Computed values

According to r2SCAN+rVV10, KAs (space group No. 19) has a magnetic moment of 0.00 Bohr magnetons per atom.

At the DFT-r2SCAN level, the (311) surface of VFeRuAl (space group F-43m) (no spin) shows a surface formation energy of 3.45 J m⁻².

At the DFT-r2SCAN level, PbW17V4TaAs (space group No. 107) shows an enthalpy of formation of -0.04 eV/atom.

According to DFT-r2SCAN, Sr15Mg16Si16 (space group I4mm) has a magnetic moment of 0.00 Bohr magnetons per atom.

At the DFT-r2SCAN level, AuTmS2 (space group No. 62) shows a density of 7.76 g cm⁻³ and a formation energy with respect to competing phases of 32 meV per atom.

According to a learned potential, on slabs that it relaxed and DFT didn't, TlZnLiGeP4 (space group No. 82) (face: (0 0 1)) has a weighted surface energy ⟨γ⟩ from the Wulff construction (slabs optimised with an ML potential, not with DFT) of 0.58 J m⁻², a percentage area of the dominant form in the equilibrium habit, from slabs optimised with a machine-learned interatomic potential and not DFT of 27 %, an equilibrium crystal shape (ECS) flatness (slabs relaxed by ML potential, not DFT) of 1.64, an equilibrium morphology elongation (slabs optimised with an ML potential, not with DFT) of 1, an ECS sphericity from MLFF-relaxed slabs without DFT relaxation of 0.93 and an A({001})/A_total in the Wulff construction (slabs relaxed by MLIP only, not DFT) of 27 %.

According to the study of doping limits (r2SCAN+rVV10, against HSE06's band edges), GaInTl2Te4 (space group No. 121) has an E_pin(p-type) − E_VBM of -0.47 eV and an n-type doping limit below the conduction band minimum of -0.18 eV.

At the the study of adsorption in the RPA (on RPBE's orbitals and structures) level, a (101)-oriented surface of IrNb (space group No. 123) (sites: 2) shows a ΔE_RPA(top − best non-top site) for CO of -0.05 eV.

At the r2SCAN+rVV10 level, InBa4As3Te (space group No. 65) shows an enthalpy of formation of -1.35 eV/atom.

According to an optimally tuned hybrid (PBE-based), CaSr2O3 (space group No. 164) has a tuned short-range Hartree–Fock exchange fraction of 26.6 % and a WF spread Ω for the orbital used to tune the hybrid of 1.38 Å².

According to DFT-r2SCAN, a (001)-oriented surface of TiCrN2 (space group No. 141) has a surface formation energy of 1.57 J m⁻².

At the DFT-r2SCAN level, AlPdLi2 (space group No. 131) shows an enthalpy of formation of -0.52 eV/atom.

At the r2SCAN+rVV10 level, a (211)-oriented surface of InTlCl2 (space group No. 38) shows a surface formation energy of 0.26 J m⁻².

At the DFT-r2SCAN level, Zr5Hf3N8 (space group No. 166) shows a K0 of 268 GPa.

At the r2SCAN+U+rVV10 level, CoNi2NaO6 (space group No. 8) shows an enthalpy of formation of -1.09 eV/atom.

According to DFT-r2SCAN, Sc4CsS6 (space group No. 10) has an average volume per atom of 24.9 A^3/atom.